First-principles data

Task: estimate the r2SCAN meta-GGA result for a vanadium substitutional in C (carbon) (Fd-3m, #227) (relaxed off-site V configuration, +1 charge state).
Answer: on-site force constant of V along the softest direction 24.5 eV/Å², middle eigenvalue of the on-site force-constant matrix of V 59.9 eV/Å² and on-site spring constant k<sub>max</sub> of vanadium in the direction of greatest stiffness 59.9 eV/Å²

Task: estimate the HSE06 hybrid DFT result for C-site vanadium in 3C-carborundum (F-43m, #216) (net charge +3, off-centre V in the optimised geometry, akin to an interstitial with an adjacent vacancy).
Answer: on-site force constant of V along the softest direction 26.3 eV/Å², middle eigenvalue of the on-site force-constant matrix of V 31.8 eV/Å² and on-site spring constant k<sub>max</sub> of vanadium in the direction of greatest stiffness 31.8 eV/Å²